Computed values

| formula | space group | case | measured | functional | remark | result |
|---|---|---|---|---|---|---|
| BiAsS3 | Pmn21 | - | - | vdW-DF2 | - | calculated band gap Eg 1.1 eV |
| KNaSn2Br6 (potassium sodium tin bromide) | No. 146 | - | - | PET-OMat-S (machine-learned potential) | - | E_f -1.3 eV/atom |
| SrTiF5 (strontium titanium fluoride) | No. 15 | - | - | DFT (PBEsol) | - | E_f -3.6 eV/atom |
| Hf3ZrN (hafnium zirconium nitride) | No. 221 | - | - | DFT (r2SCAN) | - | density of electronic states g(E) within roughly 0.2 eV on either side of the Fermi level 0.830 states/eV per atom; G_VRH 80.80 GPa; E_Hill 205.5 GPa; C11 227.5 GPa; C12 111.1 GPa; C44 100.6 GPa |
| SiC | No. 58 | - | SiC (6H, P63mc): band gap = 2.86 eV (300 K) | hybrid DFT (HSE06) | - | calculated band gap Eg 1.2 eV |
| CaNiAlSi2 | I-4m2 | - | - | hybrid DFT (HSE06) | - | calculated band gap Eg 0.0 eV |
| Zn2SSe | No. 156 | - | - | PBEsol+U | - | average volume per atom 20 Å3/atom |
| AuLa2LiO2Te2 | No. 115 | (001) in-plane biaxial strain of -0.75% | - | DFT (r2SCAN) | - | cell length a 4.208 Å; c-axis length 9.774 Å; volumetric mass density 7.377 g/cm3; average nearest-neighbor distance 2.604 Å; distance from tellurium to the closest atom in its first coordination shell 2.799 Å; maximum distance from Te to its first-shell neighbors 2.799 Å |
| Al3PAsSb | No. 8 | - | - | evGW0@r²SCAN | - | calculated band gap Eg 1.7 eV |
| Rb2AsCl5 | No. 107 | - | - | MACE-MPA-0 (machine-learned potential) | - | average volume per atom 34 Å3/atom |
| Mn2As (manganese arsenide) | No. 129 | +1% uniaxial deformation along [100] | - | DFT (LDA) | - | magnetic moment per atom 1.8 μB/atom |
| AlGaSeS | No. 156 | - | - | PET-OMAD-S+D3(BJ) (machine-learned potential) | - | lowest ω_opt(Γ) (< 0 if imaginary) 52.28 cm⁻¹ |
| CSi11 | No. 115 | - | - | DFT (r2SCAN) | without LO-TO splitting | highest-frequency Γ mode without LO–TO splitting 573 cm⁻¹ |
| SrMgZrPt2 | I-4m2 | - | - | HSE12s | - | lowest ω_opt(Γ) (< 0 if imaginary) 92.95 cm⁻¹ |
| AlBN2 | P-4m2 | at 2 GPa | - | PBEsol on HSE06 bands with spin–orbit coupling | - | mean mobility of electrons over crystal directions at 300 K 464.9 cm2/V·s; electron mobility (⊥ c, 300 K) 466.1 cm2/V·s; electron mobility parallel to c at 300 K 462.6 cm2/V·s |
| Mg2CaBaSr2P2As2 | No. 8 | - | - | DFT (PBEsol) | - | mh* (harmonic average over directions) 0.480 mₑ; G_VRH 27.17 GPa; E_Hill 67.73 GPa; maximum phonon frequency at Γ (simulation cell) 332.5 cm⁻¹; mixing energy relative to SrCaMgPAs and SrBaMgPAs in the Cmc21 structure 14.56 meV/atom; Poisson's ratio from the Hill-averaged bulk and shear moduli 0.246 |
| Ni7Ge | Fm-3m | +1.2% biaxial strain in the (001) plane | - | DFT (PBEsol) | - | average volume per atom 11 Å3/atom |
| Ti2Zn intermetallic | No. 189 | - | - | DFT (PBEsol) | - | E_f 0.0 eV/atom |
| TiCu3Ga4 intermetallic | No. 123 | - | - | DFT (r2SCAN) | - | average volume per atom 14 Å3/atom |
| Ir2PdMg3 intermetallic | No. 65 | - | - | DFT (r2SCAN) | - | E_f -0.5 eV/atom |
| Ge5Si2C | P3m1 | -0.75% uniaxial strain along [11-20] | - | hybrid DFT (HSE06) | - | average volume per atom 19 Å3/atom |
| Sb2S2Te | No. 160 | - | - | rev-vdW-DF2 | - | E_f -0.3 eV/atom |
| B2NAs | R3m | on the lattice of B2NP | - | DFT (PBEsol) | - | average nearest-neighbor distance 1.672 Å; mean distance between the arsenic site and the 4 closest atoms 1.896 Å |
| monoclinic AlNbO4 | C2/m | +1% biaxial strain in the (001) plane | unstrained AlNbO4 (C2/m): static permittivity = 12 (ceramic, microwave frequency) | DFT (r2SCAN) | - | static dielectric constant 13 |